First-principles data

hexagonal HfSn2 (P6_222), (0001) face by r2SCAN => specific surface energy 1.30 J m⁻²
rock-salt BaSe (Fm-3m) by r2SCAN => formation energy per atom -2.39 eV atom⁻¹ [measured: formation enthalpy -89 kcal/mol (298.15 K)]
cubic Nb6FeRh (Pm-3) by r2SCAN+rVV10 => magnetic moment per atom 0.00 μ_B/atom
MgAl2Si2 (P-3m1) by r2SCAN => mass density 2.35 g/cm3, energy relative to competing phases 39 meV/atom, cohesive energy of the solid 3.67 eV atom⁻¹, DOS(EF) 0.13 per eV per atom
Bi4O4Se3 (Amm2) by HSE06 => formation energy per atom -0.77 eV atom⁻¹
orthorhombic YAsS (Pnma), (100) face by r2SCAN => VBM depth below vacuum 5.34 eV
trigonal MoSeS (molybdenum sulfide selenide) (P-3m1), (0001) face by r2SCAN+rVV10 => specific surface energy 0.18 J m⁻²
cubic Ba2YPaO6 (Fm-3m) by r2SCAN => magnetic moment per atom 0.00 μ_B/atom